* the reaction Ti(CH3)Cl3* + H* → TiCl3* + CH4* on Al-terminated γ-TiAl(110): harmonic transition-state theory on r2SCAN+rVV10//rev-vdW-DF2 (remark: the same calculation in rev-vdW-DF2 missed its lab check on barriers; the energy of spin polarization is rev-vdW-DF2's; a much lower path may exist; the slab's lower magnetic state isn't used) log10 of the reverse reaction rate per site in s⁻¹ at unit coverages and 300 °C 0.6
* dissociation of adsorbed CH2 into CH* and H* on Si-terminated TaSi2(10-12): harmonic transition-state theory on optB88-vdW//rev-vdW-DF2 (remark: the same calculation in rev-vdW-DF2 missed its lab check on barriers) log10 of the reverse reaction rate per site in s⁻¹ at unit coverages and 300 °C 6.9